r2SCAN with half a core hole gives an O atom (neighbours Zn at 1.93 Å (which has 4 O), Zn at 2.03 Å (4 O), Zn at 2.05 Å (4 O), In at 2.22 Å (6 O)) in a-In-Zn-O (cation ratio In:Zn = 2:1) (undefected host, quenched structure no. 1, broadening width 1 eV, energies corrected to reproduce the experimental peak in ZnO) (remark: such values missed their lab check; a learned potential made the glass) an onset of the O K-edge absorption (where the cross-section reaches 0.25 Mb) of 531.95 eV, a centroid of the O K-edge absorption (over 528 to 548 eV) of 538.62 eV, a peak energy of the O K-edge absorption (1st of 3 peaks) of 534.6 eV, a peak energy of the O K-edge absorption (2nd of 3 peaks) of 540.6 eV and a peak energy of the O K-edge absorption (3rd of 3 peaks) of 545.7 eV.

LAK with a full core hole on r2SCAN geometries gives an O atom (neighbours In at 2.07 Å (which has 5 O), In at 2.19 Å (5 O), In at 2.19 Å (6 O)) in amorphous In-Ga-Zn oxide (In:Ga:Zn = 10:1:1) (defect-free, quenched sample 5, 1 eV broadening, energy scale calibrated to ZnO's measured peak) (remark: such values missed their lab check; a learned potential made the glass) an onset of the O K-edge absorption (where the cross-section reaches 0.25 Mb) of 531.10 eV, a centroid of the O K-edge absorption (over 528 to 548 eV) of 538.03 eV, a peak energy of the O K-edge absorption (1st of 4 peaks) of 532.5 eV, a peak energy of the O K-edge absorption (2nd of 4 peaks) of 535.9 eV, a peak energy of the O K-edge absorption (3rd of 4 peaks) of 538.6 eV and a peak energy of the O K-edge absorption (4th of 4 peaks) of 546.2 eV.

LAK with a full core hole on r2SCAN geometries gives an O atom (neighbours In at 2.09 Å (which has 6 O), In at 2.10 Å (6 O), In at 2.23 Å (6 O)) in a-In–Ga–Zn–O with cation ratio In:Ga:Zn = 5:1:6 (undefected host, quenched structure no. 6, broadening width 1 eV, energies corrected to reproduce the experimental peak in ZnO) (remark: such values missed their lab check; a learned potential made the glass) an onset of the O K-edge absorption (where the cross-section reaches 0.25 Mb) of 531.06 eV, a centroid of the O K-edge absorption (over 528 to 548 eV) of 538.17 eV, a peak energy of the O K-edge absorption (1st of 4 peaks) of 532.8 eV, a peak energy of the O K-edge absorption (2nd of 4 peaks) of 536.3 eV, a peak energy of the O K-edge absorption (3rd of 4 peaks) of 538.6 eV and a peak energy of the O K-edge absorption (4th of 4 peaks) of 545.3 eV.

LAK with a full core hole on r2SCAN geometries predicts that an O atom (neighbours Ga at 1.87 Å (which has 5 O), Zn at 2.02 Å (4 O), Ga at 2.10 Å (5 O), In at 2.25 Å (5 O)) in amorphous In-Ga-Zn oxide (In:Ga:Zn = 1:1:4) (defect-free, quenched sample 6, 1 eV broadening, energy scale calibrated to ZnO's measured peak) (remark: such values missed their lab check; a learned potential made the glass) has an onset of the O K-edge absorption (where the cross-section reaches 0.25 Mb) of 532.14 eV, a centroid of the O K-edge absorption (over 528 to 548 eV) of 539.03 eV, a peak energy of the O K-edge absorption (1st of 3 peaks) of 534.2 eV, a peak energy of the O K-edge absorption (2nd of 3 peaks) of 536.6 eV and a peak energy of the O K-edge absorption (3rd of 3 peaks) of 539.5 eV.

r2SCAN with half a core hole predicts that a hydroxyl's O at interstitial H (charge +1) in amorphous InGaZnO4 (remark: such values missed their lab check; a learned potential made the glass; some sites aren't minima in HSE06; some sites include a lasting rearrangement of the glass) has an onset of the O K-edge absorption (where the cross-section reaches 0.25 Mb, with 1 eV broadening, calibrated to ZnO's measured peak, mean over the 12 sites where it's bonded to 1 In and 2 Zn) of 533.74 eV, a centroid of the O K-edge absorption (over 528 to 548 eV, with 1 eV broadening, calibrated to ZnO's measured peak, mean over 66 sites) of 540.14 eV, a centroid of the O K-edge absorption (over 528 to 548 eV, with 1 eV broadening, calibrated to ZnO's measured peak, lowest of 66 sites) of 539.52 eV, a centroid of the O K-edge absorption (over 528 to 548 eV, with 1 eV broadening, calibrated to ZnO's measured peak, highest of 66 sites) of 540.71 eV and a scatter (1σ) of the centroid of the O K-edge absorption (over 66 sites) of 0.25 eV.

r2SCAN with half a core hole predicts that the mean spectrum of 8 random O atoms in amorphous In-Ga-Zn oxide (In:Ga:Zn = 1:4:1) (defect-free, quenched sample 2, 1 eV broadening, energy scale calibrated to ZnO's measured peak) (remark: such values missed their lab check; a learned potential made the glass) has an onset of the O K-edge absorption (where the cross-section reaches 0.25 Mb) of 532.62 eV, a centroid of the O K-edge absorption (over 528 to 548 eV) of 539.30 eV, a peak energy of the O K-edge absorption (1st of 2 peaks) of 535.4 eV and a peak energy of the O K-edge absorption (2nd of 2 peaks) of 539.8 eV.

LAK with a full core hole on r2SCAN geometries predicts that an O atom (neighbours Ga at 1.83 Å (which has 4 O), Ga at 1.89 Å (5 O), Ga at 1.98 Å (5 O)) in a-Ga-Zn-O (cation ratio Ga:Zn = 5:1) (defect-free, quenched sample 1, rearranged to a lower-energy structure, broadened by 1 eV, energy axis aligned to the experimental ZnO peak) (remark: such values missed their lab check; a learned potential made the glass) has an onset of the O K-edge absorption (where the cross-section reaches 0.25 Mb) of 533.04 eV, a centroid of the O K-edge absorption (over 528 to 548 eV) of 538.90 eV, a peak energy of the O K-edge absorption (1st of 2 peaks) of 536.6 eV and a peak energy of the O K-edge absorption (2nd of 2 peaks) of 540.7 eV.

LAK with a full core hole on r2SCAN geometries gives the mean spectrum of 48 random O atoms in a-In–Ga–Zn–O with cation ratio In:Ga:Zn = 4:2:3 (undefected, smeared by 1 eV, with the energy correction that puts the ZnO peak at its measured position) (remark: such values missed their lab check; a learned potential made the glass) an onset of the O K-edge absorption (where the cross-section reaches 0.25 Mb) of 531.76 eV, a centroid of the O K-edge absorption (over 528 to 548 eV) of 538.50 eV and a peak energy of the O K-edge absorption (the only peak) of 534.2 eV.

r2SCAN with half a core hole predicts that an O atom (of a hydroxyl; neighbours Ga at 1.84 Å (which has 4 O), Zn at 1.89 Å (4 O); H at 0.987 Å; 0.99 Å from the defect) at interstitial H (charge +1; as a hydroxyl; nearest metals Zn at 2.4 Å, Ga at 2.5 Å, Ga at 2.8 Å, Ga at 2.8 Å and Ga at 2.9 Å) in a-Ga-Zn-O (cation ratio Ga:Zn = 2:1) (1 eV broadening, energies calibrated against the measured ZnO peak) (remark: such values missed their lab check; a learned potential made the glass; includes a lasting rearrangement of the glass) has an onset of the O K-edge absorption (where the cross-section reaches 0.25 Mb) of 534.46 eV, a centroid of the O K-edge absorption (over 528 to 548 eV) of 540.82 eV and a peak energy of the O K-edge absorption (the only peak) of 540.6 eV.

r2SCAN with half a core hole predicts that an O atom (neighbours Ga at 1.81 Å (which has 4 O), Ga at 1.83 Å (4 O)) in a-Ga<sub>2</sub>O<sub>3</sub> (undefected host, quenched structure no. 5, broadening width 1 eV, energies corrected to reproduce the experimental peak in ZnO) (remark: such values missed their lab check; a learned potential made the glass) has an onset of the O K-edge absorption (where the cross-section reaches 0.25 Mb) of 532.51 eV, a centroid of the O K-edge absorption (over 528 to 548 eV) of 538.84 eV, a peak energy of the O K-edge absorption (1st of 3 peaks) of 535.0 eV, a peak energy of the O K-edge absorption (2nd of 3 peaks) of 539.9 eV and a peak energy of the O K-edge absorption (3rd of 3 peaks) of 546.1 eV.

r2SCAN with half a core hole gives an O atom (of a hydroxyl; neighbours Zn at 2.07 Å (which has 4 O), In at 2.13 Å (6 O), In at 2.19 Å (5 O); H at 0.998 Å; 1.0 Å from the defect) at interstitial H (charge +1; as a hydroxyl; nearest metals Zn at 2.4 Å, Zn at 2.4 Å, In at 2.5 Å, In at 2.6 Å and Ga at 2.7 Å) in a-In–Ga–Zn–O with cation ratio In:Ga:Zn = 2:1:2 (1 eV broadening, energies calibrated against the measured ZnO peak) (remark: such values missed their lab check; a learned potential made the glass) an onset of the O K-edge absorption (where the cross-section reaches 0.25 Mb) of 533.90 eV, a centroid of the O K-edge absorption (over 528 to 548 eV) of 540.30 eV, a peak energy of the O K-edge absorption (1st of 3 peaks) of 535.5 eV, a peak energy of the O K-edge absorption (2nd of 3 peaks) of 537.7 eV and a peak energy of the O K-edge absorption (3rd of 3 peaks) of 540.1 eV.

LAK with a full core hole on r2SCAN geometries gives a random O atom in a-In–Ga–Zn–O with cation ratio In:Ga:Zn = 2:1:1 (defect-free) (remark: such values missed their lab check; a learned potential made the glass) an onset of the O K-edge absorption (where the cross-section reaches 0.25 Mb, with 1 eV broadening, calibrated to ZnO's measured peak, mean over the 5 sites where it's bonded to 1 In, 1 Ga and 1 Zn) of 531.69 eV, a centroid of the O K-edge absorption (over 528 to 548 eV, with 1 eV broadening, calibrated to ZnO's measured peak, mean over 64 sites) of 538.40 eV, a centroid of the O K-edge absorption (over 528 to 548 eV, with 1 eV broadening, calibrated to ZnO's measured peak, lowest of 64 sites) of 537.82 eV, a centroid of the O K-edge absorption (over 528 to 548 eV, with 1 eV broadening, calibrated to ZnO's measured peak, highest of 64 sites) of 539.08 eV, a scatter (1σ) of the centroid of the O K-edge absorption (over 64 sites) of 0.25 eV and a centroid of the O K-edge absorption (over 528 to 548 eV, with 1 eV broadening, calibrated to ZnO's measured peak, mean over the 7 sites where it's bonded to 2 In and 1 Ga) of 538.61 eV.

LAK with a full core hole on r2SCAN geometries predicts that an O atom (of a hydroxyl; neighbours Ga at 1.87 Å (which has 4 O), Zn at 2.10 Å (5 O); H at 0.985 Å; 0.98 Å from the defect) at interstitial H (charge +1; as a hydroxyl; nearest metals Ga at 2.4 Å, Ga at 2.8 Å, Ga at 2.8 Å, Zn at 2.8 Å and Ga at 2.9 Å) in a-In–Ga–Zn–O with cation ratio In:Ga:Zn = 1:2:1 (1 eV broadening, energies calibrated against the measured ZnO peak) (remark: such values missed their lab check; a learned potential made the glass; includes a lasting rearrangement of the glass) has an onset of the O K-edge absorption (where the cross-section reaches 0.25 Mb) of 533.60 eV, a centroid of the O K-edge absorption (over 528 to 548 eV) of 539.55 eV, a peak energy of the O K-edge absorption (1st of 2 peaks) of 537.3 eV and a peak energy of the O K-edge absorption (2nd of 2 peaks) of 543.7 eV.

LAK with a full core hole on r2SCAN geometries predicts that an O atom (neighbours Zn at 1.98 Å (which has 4 O), Zn at 1.98 Å (5 O), Zn at 2.10 Å (4 O), In at 2.22 Å (5 O)) in a-In-Zn-O (cation ratio In:Zn = 1:5) (undefected host, quenched structure no. 1, broadening width 1 eV, energies corrected to reproduce the experimental peak in ZnO) (remark: such values missed their lab check; a learned potential made the glass) has an onset of the O K-edge absorption (where the cross-section reaches 0.25 Mb) of 531.77 eV, a centroid of the O K-edge absorption (over 528 to 548 eV) of 538.42 eV, a peak energy of the O K-edge absorption (1st of 3 peaks) of 534.2 eV, a peak energy of the O K-edge absorption (2nd of 3 peaks) of 540.4 eV and a peak energy of the O K-edge absorption (3rd of 3 peaks) of 543.1 eV.

LAK with a full core hole on r2SCAN geometries predicts that an O atom (neighbours Zn at 1.93 Å (which has 4 O), Zn at 1.96 Å (4 O), Zn at 2.00 Å (4 O), In at 2.29 Å (5 O); 2.48 Å from the defect) at an O vacancy (charge +2; the missing O was bonded to 1 In, 1 Ga and 2 Zn; nearest metals Zn at 2.1 Å, Zn at 2.1 Å, In at 2.4 Å, Ga at 2.6 Å and In at 3.0 Å) in a-In–Ga–Zn–O with cation ratio In:Ga:Zn = 2:1:3 (1 eV broadening, energies calibrated against the measured ZnO peak) (remark: such values missed their lab check; a learned potential made the glass) has an onset of the O K-edge absorption (where the cross-section reaches 0.25 Mb) of 531.78 eV, a centroid of the O K-edge absorption (over 528 to 548 eV) of 538.60 eV, a peak energy of the O K-edge absorption (1st of 2 peaks) of 535.2 eV and a peak energy of the O K-edge absorption (2nd of 2 peaks) of 540.6 eV.

LAK with a full core hole on r2SCAN geometries predicts that the mean spectrum of 64 random O atoms in a-In-Ga-O (cation ratio In:Ga = 3:1) (undefected, smeared by 1 eV, with the energy correction that puts the ZnO peak at its measured position) (remark: such values missed their lab check; a learned potential made the glass) has an onset of the O K-edge absorption (where the cross-section reaches 0.25 Mb) of 531.74 eV, a centroid of the O K-edge absorption (over 528 to 548 eV) of 538.37 eV, a peak energy of the O K-edge absorption (1st of 2 peaks) of 533.8 eV and a peak energy of the O K-edge absorption (2nd of 2 peaks) of 538.0 eV.

LAK with a full core hole on r2SCAN geometries predicts that an O atom (neighbours Ga at 1.83 Å (which has 4 O), In at 2.11 Å (6 O), In at 2.19 Å (6 O)) in amorphous In-Ga-Zn oxide (In:Ga:Zn = 2:3:1) (defect-free, quenched sample 3, 1 eV broadening, energy scale calibrated to ZnO's measured peak) (remark: such values missed their lab check; a learned potential made the glass) has an onset of the O K-edge absorption (where the cross-section reaches 0.25 Mb) of 531.81 eV, a centroid of the O K-edge absorption (over 528 to 548 eV) of 538.54 eV, a peak energy of the O K-edge absorption (1st of 4 peaks) of 533.6 eV, a peak energy of the O K-edge absorption (2nd of 4 peaks) of 538.4 eV, a peak energy of the O K-edge absorption (3rd of 4 peaks) of 543.2 eV and a peak energy of the O K-edge absorption (4th of 4 peaks) of 545.6 eV.

r2SCAN with half a core hole predicts that an O atom (of a hydroxyl; neighbours In at 2.18 Å (which has 6 O), Ga at 2.24 Å (6 O), In at 2.25 Å (6 O); H at 0.979 Å; 0.98 Å from the defect) at interstitial H (charge +1; as a hydroxyl; nearest metals Ga at 2.6 Å, In at 2.7 Å, In at 2.8 Å, In at 2.8 Å and Ga at 3.1 Å) in a-In-Ga-O (cation ratio In:Ga = 2:1) (1 eV broadening, energies calibrated against the measured ZnO peak) (remark: such values missed their lab check; a learned potential made the glass) has an onset of the O K-edge absorption (where the cross-section reaches 0.25 Mb) of 533.56 eV, a centroid of the O K-edge absorption (over 528 to 548 eV) of 539.91 eV, a peak energy of the O K-edge absorption (1st of 2 peaks) of 537.2 eV and a peak energy of the O K-edge absorption (2nd of 2 peaks) of 539.5 eV.

r2SCAN with half a core hole predicts that an O atom (neighbours Ga at 1.89 Å (which has 5 O), In at 2.07 Å (5 O), In at 2.24 Å (5 O)) in a-In–Ga–Zn–O with cation ratio In:Ga:Zn = 4:1:1 (undefected host, quenched structure no. 5, broadening width 1 eV, energies corrected to reproduce the experimental peak in ZnO) (remark: such values missed their lab check; a learned potential made the glass) has an onset of the O K-edge absorption (where the cross-section reaches 0.25 Mb) of 531.13 eV, a centroid of the O K-edge absorption (over 528 to 548 eV) of 538.51 eV, a peak energy of the O K-edge absorption (1st of 5 peaks) of 533.2 eV, a peak energy of the O K-edge absorption (2nd of 5 peaks) of 534.4 eV, a peak energy of the O K-edge absorption (3rd of 5 peaks) of 537.5 eV and a peak energy of the O K-edge absorption (4th of 5 peaks) of 539.7 eV.

r2SCAN with half a core hole gives an O atom (neighbours Zn at 1.93 Å (which has 4 O), Zn at 1.96 Å (4 O), In at 2.22 Å (6 O), In at 2.32 Å (5 O)) in a-In-Zn-O (cation ratio In:Zn = 1:2) (undefected host, quenched structure no. 1, broadening width 1 eV, energies corrected to reproduce the experimental peak in ZnO) (remark: such values missed their lab check; a learned potential made the glass) an onset of the O K-edge absorption (where the cross-section reaches 0.25 Mb) of 531.57 eV, a centroid of the O K-edge absorption (over 528 to 548 eV) of 538.61 eV, a peak energy of the O K-edge absorption (1st of 4 peaks) of 534.1 eV, a peak energy of the O K-edge absorption (2nd of 4 peaks) of 536.3 eV, a peak energy of the O K-edge absorption (3rd of 4 peaks) of 539.6 eV and a peak energy of the O K-edge absorption (4th of 4 peaks) of 546.3 eV.

r2SCAN with half a core hole gives an O atom (neighbours Zn at 1.92 Å (which has 3 O), Zn at 1.95 Å (4 O), Zn at 2.01 Å (4 O), Zn at 2.20 Å (4 O)) in amorphous Ga-Zn oxide (Ga:Zn = 1:5) (defect-free, quenched sample 2, 1 eV broadening, energy scale calibrated to ZnO's measured peak) (remark: such values missed their lab check; a learned potential made the glass) an onset of the O K-edge absorption (where the cross-section reaches 0.25 Mb) of 531.74 eV, a centroid of the O K-edge absorption (over 528 to 548 eV) of 538.61 eV, a peak energy of the O K-edge absorption (1st of 3 peaks) of 533.1 eV, a peak energy of the O K-edge absorption (2nd of 3 peaks) of 537.0 eV and a peak energy of the O K-edge absorption (3rd of 3 peaks) of 542.9 eV.

LAK with a full core hole on r2SCAN geometries predicts that an O atom (neighbours Ga at 1.86 Å (which has 4 O), In at 2.11 Å (5 O), In at 2.20 Å (6 O)) in a-In–Ga–Zn–O with cation ratio In:Ga:Zn = 3:2:1 (undefected host, quenched structure no. 5, broadening width 1 eV, energies corrected to reproduce the experimental peak in ZnO) (remark: such values missed their lab check; a learned potential made the glass) has an onset of the O K-edge absorption (where the cross-section reaches 0.25 Mb) of 531.79 eV, a centroid of the O K-edge absorption (over 528 to 548 eV) of 538.18 eV, a peak energy of the O K-edge absorption (1st of 4 peaks) of 533.8 eV, a peak energy of the O K-edge absorption (2nd of 4 peaks) of 536.6 eV, a peak energy of the O K-edge absorption (3rd of 4 peaks) of 542.0 eV and a peak energy of the O K-edge absorption (4th of 4 peaks) of 544.1 eV.

r2SCAN with a full core hole gives an O atom (neighbours Ga at 1.96 Å (which has 4 O), Zn at 2.02 Å (4 O), Ga at 2.07 Å (4 O), Zn at 2.10 Å (4 O); 2.48 Å from the defect) at an O vacancy (charge +2; the missing O was bonded to 1 Ga and 3 Zn; nearest metals Ga at 2.1 Å, Zn at 2.3 Å, Zn at 2.4 Å, Zn at 2.5 Å and Zn at 3.2 Å) in a-Ga-Zn-O (cation ratio Ga:Zn = 1:2) (1 eV broadening, energies calibrated against the measured ZnO peak) (remark: such values missed their lab check; a learned potential made the glass) an onset of the O K-edge absorption (where the cross-section reaches 0.25 Mb) of 532.40 eV, a centroid of the O K-edge absorption (over 528 to 548 eV) of 538.31 eV, a peak energy of the O K-edge absorption (1st of 3 peaks) of 534.4 eV, a peak energy of the O K-edge absorption (2nd of 3 peaks) of 536.2 eV and a peak energy of the O K-edge absorption (3rd of 3 peaks) of 543.7 eV.

r2SCAN with a full core hole predicts that an O atom (of a hydroxyl; neighbours Ga at 1.86 Å (which has 4 O), Zn at 2.02 Å (4 O); H at 0.986 Å; 0.99 Å from the defect) at interstitial H (charge +1; as a hydroxyl; nearest metals Ga at 2.3 Å, Ga at 2.3 Å, Zn at 2.4 Å, Ga at 2.7 Å and Zn at 3.0 Å) in a-Ga-Zn-O (cation ratio Ga:Zn = 1:1) (1 eV broadening, energies calibrated against the measured ZnO peak) (remark: such values missed their lab check; a learned potential made the glass; includes a lasting rearrangement of the glass) has an onset of the O K-edge absorption (where the cross-section reaches 0.25 Mb) of 533.80 eV, a centroid of the O K-edge absorption (over 528 to 548 eV) of 539.50 eV, a peak energy of the O K-edge absorption (1st of 2 peaks) of 536.9 eV and a peak energy of the O K-edge absorption (2nd of 2 peaks) of 538.8 eV.